Simulation summary

C₅₂H₄₆O₄ (P1̄), at 2 GPa; r2SCAN+D3(BJ) (remark: doubtful: the cell isn't fully relaxed; without LO-TO splitting); ω_max(Γ): 3272 1/cm
intermetallic RuPt₄NiAl₄ (Amm2); r2SCAN; N(E) within ~0.2 eV of EF: 0.414 states/eV per atom; spin polarization near EF: -14.54 %; largest single-site spin moment (m_max): 0.567 μ_B
lanthanum nickel cadmium oxide (La₂NiCdO₆) (R3̄); rSCAN; hole effective mass (harmonic mean over directions): 1.820 m_0
intermetallic Ti₃Ni (I4/mmm); TM; N(E) within ~0.2 eV of EF: 1.425 states/eV per atom